Q: What does DD-r2SCAN give for the Si-vacancy pair (Si_Sb–Vac_Sb) in zinc blende GaSb (No. 216) (lowest-energy structure taken separately for each charge) (remark: not checked against measurements)?
A: The P_min (q = 0), lowest principal value of the elastic dipole tensor P_ij (P > 0 for expansion) is -17.6 eV, the intermediate eigenvalue of the elastic dipole tensor in charge state 0 (positive for lattice expansion) is -6.8 eV and the largest principal value of the elastic dipole tensor in charge state 0 (positive for lattice expansion) is -5.3 eV.

Task: estimate the r2SCAN+rVV10 result for a Cl atom (in Cl3MoO; bonded to Mo, and to Rh of the surface; one of 2 alike) of the adsorbed product of the step MoOCl4 → MoOCl3* + Cl* on bare Rh(111) slab (adsorbed at a surface density of 1.01 × 10¹⁴ per cm²) (remark: the product may have lower forms).
Answer: bond length d(Cl-Mo) 2.41 angstrom, d(Cl–Rh_surf) 2.45 angstrom and height along the surface normal, measured from the adsorbate-free slab's topmost heavy atom 2.5 angstrom

Q: What does r2SCAN+rVV10 give for a w-Al0.67Sc0.33N(0001) capacitor (Pd(110) electrodes, shorted, V = 0) (t = 8 cation planes, ordered alloy with the scarcer cation in zigzag chains, fcc Pd with in-plane lattice set to the film's, abrupt interfaces, single ferroelectric domain, interface that P points away from) (remark: not checked against measurements; the electrode is strained by up to 5.6%; an electrode reconstructed)?
A: The interplanar distance from the film's interfacial cation layer to the nearest electrode plane is 2.40 angstrom, the corrugation of the electrode plane nearest the film is 0.46 angstrom, the areal Bader charge density of the nearer half of the electrode is 0.76 e/nm², the Bader atomic charge averaged over the film's outermost N atoms is -1.87 e and the maximum vertical offset Δz of the film's N from its outermost cations (positive toward the electrode) is 0.62 angstrom.

Q: What does rev-vdW-DF2 give for CH3C(CH2)N* → CH2C(CH2)N* + H* on the Ni/Si-terminated NiSi(010) surface (lattice parameters b < a < c) (remark: not checked against measurements)?
A: The ΔE_r (each adsorbed species calculated separately) is -0.12 eV.

Q: What does DFT-HSE06 give for polar orthorhombic (Pca21) HfO2 with Sr on 3.12% of the cation sites and Mo on 3.12% of the cation sites (stress-free, one quasi-random Hf30SrMoO64 cell, single domain, axis 1 the long one and 3 along the polarization as counted from fluorite) (remark: not checked against measurements)?
A: The C44 is 91 GPa, the C55 is 74 GPa and the C66 is 121 GPa.

Q: What does rev-vdW-DF2 with spin-orbit coupling give for a bilayer of α-In2Se3-type Al2Te3 (fourfold side down) in AbBcA BcCaB stacking (sites lettered from the bottom, anions in capitals) (remark: not checked against measurements; rough, as the gap is nearly or fully closed)?
A: The E_VBM(Γ) − E_vac (top side) is -5.639 eV, the VBM weight on layer 1 from the bottom is 0.00 %, the VBM weight on layer 2 from the bottom is 100 %, the lowest conduction-band energy referred to the vacuum above (at 0.91 of the way from the zone centre to M) is -5.628 eV, the projected weight of the lowest-energy conduction band state on layer 1 from the bottom is 95 % and the projected weight of the lowest-energy conduction band state on layer 2 from the bottom is 5 %.

Task: estimate the DFT-HSE06 result for Li on Mg's site next to a vacancy of O in MgO (Fm-3m) (charge 0, spin 1/2, about C4v symmetry, nucleus: O with 5 Mg at 2.06 to 2.10 Å and 1 Li at 2.15 Å, 4.78 Å from the atom with the most spin, mean of 4 alike).
Answer: ¹⁷O principal hyperfine coupling constant (smallest in magnitude) -8.46 MHz, oxygen-17 hyperfine interaction tensor eigenvalue with the middle absolute value -8.47 MHz, oxygen-17 hyperfine interaction tensor eigenvalue farthest from zero -14.8 MHz and core spin-polarisation contribution to A_iso(¹⁷O) 1.46 MHz

Q: What does rev-vdW-DF2 give for AlH(CH3)2* → Al(CH3)2* + H* on Al-terminated Al3Ti(110) with 17.1 Al/nm² preadsorbed (supercell area of 1.4 nm²)?
A: The stretched Al-H bond length in the TS geometry (bond breaking) is 2.59 angstrom, the imaginary frequency of the transition state (magnitude, rigid slab) is 178 cm^-1, the q_Bader(ads) at the TS is -0.59 e and the ZPVE correction to the forward barrier height is -0.05 eV.

Task: estimate the r2SCAN-D4/SMD//B3LYP-D4 result for HCl-induced splitting of Ti(OH)F2-OTi(OH)3 (TiO2 model cluster) at its Ti–O bond under aqueous conditions (3 extra explicit H2O, [preassociated etchant] = 1 M, via initial coordination of the entering group to the metal) (remark: this method missed its lab check; includes the metal's uptake of water; the metal may hold too few waters; forms with a further bridge, which can be much lower, were left out).
Answer: Gibbs free energy of association of the separated reactants into the reactant complex at 25 °C -38.9 kJ mol⁻¹, ΔG(INT) relative to isolated reactants (bond unbroken, new metal-bound group other than H₂O, T = 25 °C) -12.3 kJ mol⁻¹, Gibbs energy of the Ti–O cleavage transition state (TS2) at 25 °C measured from the reactants at infinite separation 1.9 kJ mol⁻¹ and G_rel of the product complex (25 °C, reference: infinitely separated reactants) -16.9 kJ mol⁻¹

Task: estimate the ωB97X-D3(BJ) result for the gas-phase oxidative addition Rh(C2H4)2(acac) + HF → RhH(C2H4)2(acac)F (acac: acetylacetonate).
Answer: molar activation entropy from infinitely separated reactants along the singlet reaction path at 1 bar and 298 K -131.5 J/(mol K) and zero-point vibrational energy contribution to the enthalpy of activation from separated reactants along the singlet path -0.2 kJ mol⁻¹

Q: What does rev-vdW-DF2 give for the transition state for Cl diffusion into Al/Ru-terminated RuAl(110) (1.3 Cl atoms/nm² coverage, between the energetically preferred surface site and the preferred site 2.15 to 4.3 Å below the surface) (remark: the saddle leads to a state with a displaced host atom)?
A: The frequency ν of the softer of the two Cl vibrations perpendicular to the diffusion path, host held fixed is 251 cm^-1 and the frequency ν of the stiffer of the two Cl vibrations perpendicular to the diffusion path, host held fixed is 309 cm^-1.

Task: estimate the DFT-PBEsol result for rhodium cluster (n = 4) on a bare IrO2(110) substrate (most stable configuration found, no reaction with the surface) (remark: the same calculation in r2SCAN+rVV10 missed its lab check; may include a change of the surface itself; the thin slab distorts).
Answer: E_b/n relative to isolated adatoms (positive = attractive) 1.07 eV, energy to remove one atom from the cluster as an isolated adatom 2.03 eV, E/atom above the bulk metal 1.33 eV, cohesive energy per atom of the adsorbed cluster, including its bonding to the surface, vs. free atoms (positive = bound) 5.35 eV and splitting energy into 2-atom + 2-atom adsorbed clusters 1.35 eV

Q: What does DFT-PBEsol give for the band of the Si-Cl stretch of Cl bonded to Si (one mode per cell) at the reacting site before the step Cl* + H* → HCl(g) (at the two atoms of one dimer (Si-Cl and Si-H)) on otherwise clean Si0.75Ge0.25(001)-2×1 (2.4 nm² cell)?
A: The mean bond distance of the stretching bonds is 2.085 angstrom.

Task: estimate the DFT-HSE06 result for the Ca-Sn pair (Ca_Ga–Sn_Ga) in monoclinic Ga2O3 (charge +1, spin 1/2, on the Ga site with 6 O at a mean 2.00 Å and the Ga site with 6 O at a mean 2.00 Å, about C1 symmetry, nucleus: Ga with 6 O at 1.94 to 2.08 Å, 4.38 Å from the atom with the most spin).
Answer: C_Q(⁶⁹Ga) 11.4 MHz, EFG asymmetry parameter η 0.21, atomic spin population (Voronoi partitioning) 0.000 electrons, spin-up minus spin-down s occupation in the atom's PAW sphere -0.001 electrons and d-orbital spin population in the atom's PAW sphere 0.001 electrons

Task: estimate the DFT-HSE06 result for the C-C pair (C_O–C_O) in sapphire (Al2O3) (charge +1, spin 1/2, about C1 symmetry, nucleus: Al with 5 O at 1.86 to 1.98 Å and 1 C at 2.04 Å, 2.04 Å from the atom with the most spin) (remark: the isotropic part lacks core polarization).
Answer: smallest-magnitude principal value of the ²⁷Al hyperfine tensor 63.0 MHz, principal ²⁷Al hyperfine coupling of second-largest magnitude 63.4 MHz and largest-magnitude principal value of the ²⁷Al hyperfine tensor 79.9 MHz

Task: estimate the RPBE//r2SCAN+rVV10 result for the removal of one surface atom as InI(g) on initially bare InP(110), after adsorbing 10.9 I per nm² (1.47 nm² cell) (remark: not checked against measurements; a rebuilt layer, which a real surface needn't reach; an upper bound).
Answer: energy of removal at the most favourable site found, using surface ligands where any are needed 0.60 eV

Task: estimate the DFT-r2SCAN result for an O atom (neighbours Ga at 1.86 Å (which has 4 O), Ga at 1.89 Å (4 O), Ga at 1.95 Å (3 O); 3.18 Å from the defect) at an O vacancy (charge 0; the missing O was bonded to 2 Ga and 1 Zn; nearest metals Zn at 1.6 Å, Ga at 1.7 Å, Ga at 2.4 Å, Ga at 3.1 Å and Ga at 3.2 Å) in amorphous Ga-Zn-O with Ga:Zn = 2:1 (remark: such values missed their lab check; a learned potential made the glass).
Answer: NQCC C_Q for ¹⁷O 5.18 MHz and EFG asymmetry parameter η 0.24

Q: What does ωB97M-V//ωB97X-D3(BJ) give for gaseous GaMe2(hmds) (name: (bis(trimethylsilyl)amido)dimethylgallium)?
A: The Ga 4p AO contribution to the excess-electron MO (optimized anion) is 52 %, the Ga 4s AO contribution to the excess-electron MO (optimized anion) is 17 %, the C 2p AO contribution to the excess-electron MO (optimized anion) is 9 %, the H 1s AO contribution to the excess-electron MO (optimized anion) is 6 %, the C 2s AO contribution to the excess-electron MO (optimized anion) is 4 % and the portion of the geometry-optimised anion's extra-electron orbital falling outside the shells occupied in the free atoms is 7 %.

Q: What does transition-state theory on HSE06-D3(BJ)//r2SCAN+rVV10 give for the reaction I* + H* → HI(g) (recombinative desorption) at the two atoms of one dimer (Ge-I and Sn-H) on otherwise uncovered germanium (001) surface with 2×1 periodicity (2.56 nm² supercell) (remark: r2SCAN+rVV10 missed its lab check on barriers; the products lie above the transition state)?
A: The log10 of the rate coefficient for crossing the barrier, in s⁻¹, at 300 °C is 0.9, the log10 of the rate coefficient for crossing the barrier, in s⁻¹, at 400 °C is 2.8 and the log10 of the rate coefficient for crossing the barrier, in s⁻¹, at 500 °C is 4.1.

Task: estimate the DFT-r2SCAN result for an O atom (bonded to 3 In and 1 Zn; 2.49 Å from the defect) at an O vacancy holding two H (charge +2; as one H on metal and a hydroxyl; the missing O was bonded to 3 In; nearest metals In at 2.0 Å, In at 2.1 Å, In at 2.3 Å, Zn at 3.4 Å and In at 3.6 Å) in amorphous In-Zn-O with In:Zn = 5:1 (remark: not checked against measurements; a learned potential made the glass; without the cell's charged background, about 0.2 eV higher per unit of positive charge; with the core hole its sign may differ).
Answer: O 1s binding energy shift without final-state effects, relative to the O average in the defect-free film 0.88 eV and initial-state chemical shift of the O 1s XPS binding energy from the same atom's defect-free value 0.60 eV

Q: What does DFT-r2SCAN give for a Ga atom (bonded to 4 O; 3.69 Å from the defect) at an O vacancy (charge +2; the missing O was bonded to 1 In and 3 Ga; nearest metals In at 2.0 Å, Ga at 2.3 Å, Ga at 2.3 Å, Ga at 2.6 Å and Ga at 3.4 Å) in In-Ga-Zn oxide (amorphous, 1:2:1 metal atomic ratio) (remark: not checked against measurements; a learned potential made the glass; includes a lasting rearrangement of the glass; without the cell's charged background, about 0.2 eV higher per unit of positive charge; with the core hole its sign may differ)?
A: The Ga 1s binding energy shift without final-state effects, relative to the Ga average in the defect-free film is -0.05 eV and the initial-state chemical shift of the Ga 1s XPS binding energy from the same atom's defect-free value is -0.10 eV.

Q: What does rev-vdW-DF2 give for CHCCHCC adsorbed on Al/Ir-terminated IrAl(110) precovered with 15.6 Al per nm² (1.02 nm² cell) (remark: the surface itself rearranges)?
A: The d_min(C–Al), adsorbate C to surface Al is 1.96 angstrom, the length of the longest C-C bond within the adsorbed species is 1.48 angstrom and the intra-adsorbate C–H bond length is 1.10 angstrom.

Task: estimate the DFT-HSE06 result for substitutional Fe on the Ti site in rutile TiO2 (No. 136) (charge -1, spin 5/2, about D2h symmetry, nucleus: Ti with 6 O at 1.90 to 2.05 Å, 3.51 Å from the atom with the most spin, mean of 4 alike) (remark: not checked against measurements).
Answer: e²qQ/h of ⁴⁷Ti -14.8 MHz and EFG asymmetry parameter η 0.24

Task: estimate the r2SCAN+rVV10 result for a surface O atom (bonded to 2 Zr, and to Ti of the adsorbate; level with the adsorbate-free surface's top heavy atom; one of 2 alike) beside the adsorbed product of the step TiCl3* → TiCl2* + Cl* (earlier: TiCl4 dissociates at its bond to Cl) on pristine monoclinic ZrO2(-111) (adsorbed at a surface density of 0.75 × 10¹⁴ per cm²) (remark: the product may have lower forms).
Answer: shortest O-Zr bond distance 2.23 angstrom, longest O-Zr bond distance 2.36 angstrom and O(surface)-Ti(adsorbate) bond distance 1.80 angstrom

Q: What does DD-PBE0 on HSE06 geometries give for the Mg-Mg pair (Mg_Hf–Mg_Hf) in orthorhombic HfO2 (No. 29) (charge -1, spin 1/2, about C1 symmetry, nucleus: Hf with 7 O at 2.06 to 2.28 Å, 4.14 Å from the atom with the most spin) (remark: this charge is never the stable one; the electron may be partly the host's own)?
A: The atomic spin population (Voronoi partitioning) is 0.000 electrons.

Task: estimate the r2SCAN+rVV10 result for the reaction Cu* + Cl* + HNMe2(g) → Cu(NMe2)* + HCl(g) at a top Cu atom (originally bonded to 4 Cl) on CuCl2(001) (1.67 nm² supercell) (remark: not checked against measurements; a lower magnetic state may exist).
Answer: ΔE_rxn for the ligand-uptake step 0.82 eV

Q: What does DFT-r2SCAN give for an O atom (bonded to 3 Ga; 3.04 Å from the defect) at interstitial H (charge -1; as H on metal; nearest metals Zn at 1.7 Å, Ga at 1.7 Å, Ga at 2.6 Å, Ga at 2.6 Å and Ga at 3.3 Å) in amorphous Ga-Zn-O with Ga:Zn = 5:1 (remark: such values missed their lab check; a learned potential made the glass; usually not the lowest form at this charge)?
A: The NQCC C_Q for ¹⁷O is 6.08 MHz and the EFG asymmetry parameter η is 0.22.

Q: What does DFT-PBEsol give for the band of the antisymmetric C-H stretch of CH3 bonded to N (the 3rd highest in wavenumber of 3 such; one mode per cell) at the reacting site after the step Hf-O-H* + SiH(NMe2)3 → Hf-O-SiH(NMe2)2* + HNMe2 (earlier: HfCl4 binds at O-H and loses Cl as HCl, then H2O replaces the grafted group's Cl with OH, releasing HCl (three times)) on hydroxylated (101) face of α-cristobalite SiO2 with 4.9 OH nm⁻² present as single silanols (1.6 nm² surface cell) (remark: the product may have lower forms)?
A: The mean bond distance of the stretching bonds is 1.109 angstrom.

Q: What does DFT-PBEsol give for a single N adatom on Al(100) (remark: not checked against measurements)?
A: The adsorption energy relative to the free atom (negative = bound) is -6.657 eV.

Q: What does LAK on r2SCAN geometries give for an O atom (bonded to 2 Ga at 1.84 to 1.87 Å) in In-Ga-Zn oxide (amorphous, 2:3:1 metal atomic ratio) (quenched sample no. 5, free of defects) (remark: such values missed their lab check; a learned potential made the glass)?
A: The NQCC C_Q for ¹⁷O is 4.94 MHz.

Task: estimate the ωB97M-V//r2SCAN+rVV10 result for the ligand transfer F* + Si(CH3)4 → CH3* + SiF(CH3)3, which hands CH3 to a top Hf atom (originally bonded to 6 F) on HfF4(-111) (1.78 nm² supercell) (remark: r2SCAN+rVV10 missed its lab check on barriers).
Answer: intrinsic barrier from the adsorbed state 1.33 eV, TS energy relative to separated reactants 0.87 eV, reverse barrier height referenced to the adsorbed products 0.87 eV and overall activation barrier including product desorption (maximum energy increase from any state to a subsequent one) 1.33 eV

Q: What does harmonic transition-state theory on rev-vdW-DF2 give for HCHO(ads) → CH2(ads) + O(ads) on Ru(0001) at a CO precoverage of 9.8 nm⁻² (supercell area of 1.02 nm²) (remark: this method missed its lab check on clean surfaces' barriers; any barrier to entering the layer is left out)?
A: The log10 of the reactive sticking coefficient at 300 °C, neglecting site blocking by the layer is -3.8.